Computed values

Within ωB97M-V//ωB97X-D3(BJ), gaseous BCl2(hfac) (name: dichloro(hexafluoroacetylacetonato)borane) is found to have a C 2p contribution to the orbital occupied by the extra electron at the optimized anion geometry of 66 %, an O 2p contribution to the orbital occupied by the extra electron at the optimized anion geometry of 24 %, a F 2p contribution to the orbital occupied by the extra electron at the optimized anion geometry of 5 % and an excess-electron orbital RMS radius (optimised anion) of 1.9 Å.
gaseous SiCl3(hfac) (name: trichloro(hexafluoroacetylacetonato)silane) was studied in ωB97M-V//ωB97X-D3(BJ), where its C 2p contribution to the orbital occupied by the extra electron at the optimized anion geometry equals 66 %, its O 2p contribution to the orbital occupied by the extra electron at the optimized anion geometry equals 23 %, its F 2p contribution to the orbital occupied by the extra electron at the optimized anion geometry equals 5 % and its excess-electron orbital RMS radius (optimised anion) equals 1.9 Å.